Simulation summary

low-density a-InGaZnO4 model with ρ = 4.75 g·cm⁻³, O atom (bonded to 1 In, 1 Ga and 1 Zn; 2.72 Å from the defect) at interstitial H (charge -1; as a hydroxyl; nearest metals Ga at 2.4 Å, Zn at 2.6 Å, In at 2.8 Å, Zn at 3.3 Å and Zn at 3.4 Å); HSE06 on r2SCAN geometries (remark: such values missed their lab check; a learned potential made the glass; metals trap two of the electrons, and in HSE06 such forms are almost never as stable as charge +1; includes a lasting rearrangement of the glass); oxygen-17 quadrupolar coupling C_Q 5.53 MHz
wurtzite Zn0.67Mg0.33O with uncompensated vacancies on 6.25% of the O sites, stress-free, one quasi-random Zn32Mg16O45 cell; r2SCAN+rVV10; average effective coordination number of Zn 3.6; average bond length l_av of Zn 1.976 Å; average effective coordination number of Mg 4.0; average bond length l_av of Mg 1.956 Å; average effective coordination number of O 4.0; average bond length l_av of O 1.968 Å
bare tungsten(110), reaction HfCp(NMe2)3 → C11H22HfN3* + H* (by C-H scission; HfCp(NMe2)3 = (cyclopentadienyl)tris(dimethylamido)hafnium) at a full inhibitor layer of butanal (bound by butanal → C4H7O* + ½ H2; 4.0 per nm²), in-plane cell area 1.48 nm², pressure of the gas 10 Pa; transition-state theory on r2SCAN+rVV10 (remark: not checked against measurements; a product has no bond to the surface, and might desorb; with estimated vibrations); log10(k_−1/s⁻¹) for the reverse step at 250 °C -0.5
amorphous InGaZnO_x (In/Ga/Zn molar ratio 1/2/1), In atom (neighbours O at 2.06, 2.12, 2.15, 2.20 and 2.23 Å; nearest metal Ga at 2.99 Å; 4.3 Å from the defect) at an O vacancy (charge +1; the missing O was bonded to 2 In, 1 Ga and 1 Zn; nearest metals Zn at 2.1 Å, In at 2.2 Å, In at 2.3 Å, Ga at 2.5 Å and In at 3.3 Å); r²SCAN (remark: a learned potential made the glass; this form is never the stable one in HSE06); spin-up minus spin-down s-electron count in the atomic PAW sphere 0.006 electrons; atomic p spin population (PAW sphere) 0.001 electrons; d-orbital spin population in the atom's PAW sphere 0.000 electrons